Within Stillinger-Weber (force field), Cd2Hg3STe4 (Cm) is found to have a V/N of 31.8 Å3/atom.
Within MACE-MPA-0 (machine-learned potential), Y2Co2Ga (C2/c) is found to have a V/N of 18.4 Å3/atom.
Within r²SCAN, Mn2Pt2Ni7 (C2/m) is found to have a V/N of 12.1 Å3/atom.
Ti2V4W3 (P-3m1) was studied in r²SCAN, where its V/N equals 14.8 Å3/atom.